Crystal, System, Theory, Remark, Result
the reaction Mo(C6H6)2* + O* → Mo(cyclo[CCHCHCHCHCH])(C6H6)* + OH* on Mo(110), -, optB88-vdW//rev-vdW-DF2, this method puts whole depositions too far uphill, reaction energy (each species adsorbed separately) -2.32 eV
Ru(0001) (clean surface), "reaction Ti(NMe2)4 → Ti(NMe2)3* + NMe2* (Ti(NMe2)4 = tetrakis(dimethylamido)titanium) at a full inhibitor layer of bis(dimethylamino)dimethylsilane (bound by SiMe2(NMe2)2 → SiC6H17N2* + ½ H2; 1.9 per nm²), less one molecule per cell,, simulation cell cross-section 1.57 nm²", r²SCAN+rVV10, "not checked against measurements; the inhibitors move aside, over an unknown barrier", reaction energy (from the separated reactants to the adsorbed products) -1.72 eV